Q: What does r²SCAN-D4//ωB97X-D3(BJ) give for the gas-phase dissociative electron attachment e⁻ + SnH(NMe2)2 → SnH(NMe2)⁻ + NMe2 (remark: not checked against measurements)?
A: The thermochemical threshold energy at 0 K is 0.29 eV.

Q: What does CCSD(T)//ωB97X-D3(BJ) give for the gas-phase ion-pair dissociation e⁻ + WH2Cl3 → WHCl3⁺ + H⁻ + e⁻ (remark: not checked against measurements; a structure keeps a stray imaginary mode)?
A: The thermochemical threshold energy at 0 K is 9.71 eV.

Q: What does r²SCAN-D4//ωB97X-D3(BJ) give for the gas-phase dissociative ionization e⁻ + TaF5(SMe2) → TaF5 + Me2S⁺ + 2 e⁻ (remark: not checked against measurements)?
A: The thermochemical threshold energy at 0 K is 9.37 eV.

Q: What does ωB97M-V//ωB97X-D3(BJ) give for the gas-phase dissociative electron attachment e⁻ + AlH2(SMe) → AlH(SMe) + H⁻ (remark: not checked against measurements)?
A: The thermochemical threshold energy at 0 K is 2.87 eV.

Task: estimate the PBE0-D3(BJ)//ωB97X-D3(BJ) result for the gas-phase dissociative ionization e⁻ + Nb(O)Me3 → Nb(O)Me2⁺ + CH3 + 2 e⁻ (remark: not checked against measurements).
Answer: thermochemical threshold energy at 0 K 10.36 eV

Task: estimate the B2GP-PLYP-D3(BJ)//ωB97X-D3(BJ) result for the gas-phase dissociative electron attachment e⁻ + Zr(NMe2)3 → Zr(NMe2)2⁻ + NMe2 (remark: not checked against measurements; spin-contaminated).
Answer: thermochemical threshold energy at 0 K 3.69 eV

Task: estimate the B2GP-PLYP-D3(BJ)//ωB97X-D3(BJ) result for Zn(OCH2CF3)⁻ formation by electron attachment to gas-phase ZnCl(OCH2CF3) with loss of a neutral chlorine atom (remark: not checked against measurements).
Answer: thermochemical threshold energy at 0 K 2.34 eV

Q: What does PBE0-D3(BJ)//ωB97X-D3(BJ) give for the gas-phase dissociative electron attachment e⁻ + OsMe → Os + CH3⁻ (remark: not checked against measurements)?
A: The thermochemical threshold energy at 0 K is 2.69 eV.

Task: estimate the ωB97M-V//ωB97X-D3(BJ) result for the electron-induced dipolar dissociation of gaseous CF3SH into H⁻ and rearranged CF3S⁺ (parent molecule: trifluoromethanethiol) (remark: not checked against measurements).
Answer: thermochemical threshold energy at 0 K 12.39 eV

Task: estimate the B2GP-PLYP-D3(BJ)//ωB97X-D3(BJ) result for the gas-phase dissociative ionization e⁻ + Sn(OEt) → Sn + OEt⁺ (rearranged) + 2 e⁻ (remark: not checked against measurements; an atom's spin-orbit lowering may be too small).
Answer: thermochemical threshold energy at 0 K 9.50 eV

Task: estimate the r²SCAN-D4//ωB97X-D3(BJ) result for the gas-phase dissociative ionization e⁻ + AsH2(vinyl) → AsH(vinyl)⁺ + H + 2 e⁻ (remark: not checked against measurements).
Answer: thermochemical threshold energy at 0 K 11.11 eV

Task: estimate the PBE0-D3(BJ)//ωB97X-D3(BJ) result for the gas-phase electron-impact dissociative ionization Mo(CO)5(N2) + e⁻ → CO⁺ + Mo(CO)4(N2) + 2e⁻ (remark: not checked against measurements).
Answer: thermochemical threshold energy at 0 K 15.66 eV

Q: What does B2GP-PLYP-D3(BJ)//ωB97X-D3(BJ) give for the gas-phase electron-impact dissociative ionization Cr(PF3)3 + e⁻ → PF3⁺ + Cr(PF3)2 + 2e⁻ (remark: not checked against measurements; a ground state's spin is unsure; spin-contaminated)?
A: The thermochemical threshold energy at 0 K is 12.47 eV.

Task: estimate the r²SCAN-D4//ωB97X-D3(BJ) result for the gas-phase dissociative ionization e⁻ + Zn(MeCp) → Zn + MeCp⁺ + 2 e⁻ (remark: not checked against measurements; a ground state's spin is unsure).
Answer: thermochemical threshold energy at 0 K 8.48 eV

Task: estimate the B2GP-PLYP-D3(BJ)//ωB97X-D3(BJ) result for the gas-phase dissociative electron attachment e⁻ + Ru(allyl)(CO)2 → Ru(CO)2 + allyl⁻ (remark: not checked against measurements).
Answer: thermochemical threshold energy at 0 K 2.63 eV

Q: What does B2GP-PLYP-D3(BJ)//ωB97X-D3(BJ) give for the gas-phase ion-pair formation e⁻ + Te(iPr) → Te⁻ + iPr⁺ + e⁻ (remark: not checked against measurements; a structure keeps a stray imaginary mode)?
A: The thermochemical threshold energy at 0 K is 7.55 eV.